Computed values

According to r2SCAN+rVV10, the band of the Si-H stretch of SiH bonded to three Si (3 modes per cell) at the reacting site before the step Si-H* + Si(nPr)Cl3 → Si-Si(nPr)Cl2* + HCl on Si(100)-(2×1), with one H on each dimer atom (1.2 nm² cell) has an average interatomic distance in the bonds that stretch of 1.493 angstrom and a bond-parallel Cartesian force constant k∥ between the two bonded atoms of 16.1 eV/Å².

At the rev-vdW-DF2 level, the band of the Mo-O stretch of O bonded to Mo and Si (mixed with the Si-O stretch of O bonded to Mo and Si; one mode per cell) at the reacting site after the step O-MoCl4* + H2O + H2O → O-MoCl3(OH)* + HCl + H2O (earlier: MoCl5 binds at O-H and loses Cl as HCl) on low-cristobalite SiO₂(101) (single-silanol coverage: 4.9 nm⁻²) (slab model with a cell area of 1.6 nm²) (remark: the product may have lower forms) shows an average interatomic distance in the bonds that stretch of 1.811 angstrom.

According to rev-vdW-DF2, the band of the antisymmetric Si-N stretch of NH bonded to two Si (mixed with the rock of NH2 bonded to Si; one mode per cell) at the reacting site after the step N-H* + Hf(NEtMe)4 → N-Hf(NEtMe)3* + HNEtMe on β-Si₃N₄(0001) functionalized with NH₂ at 6.0/nm² and NH at 6.0/nm² (slab model with a cell area of 1.5 nm²) (remark: the product may have lower forms) has an average interatomic distance in the bonds that stretch of 1.716 angstrom.